| crystal | case | method | quadrupole coupling eQVzz/h of ¹⁴N [MHz] | net spin on the atom (in its Voronoi cell) [electrons] |
|---|---|---|---|---|
| aluminum nitride AlN | substitutional mercury impurity at the aluminum site (Hg_Al), charge 0, spin 1/2, about C3v symmetry, nucleus: N with 4 Al at 1.89 Å, 2.86 Å from the atom with the most spin, mean of 3 alike | r2SCAN on HSE06 geometries | -0.08 | 0.039 |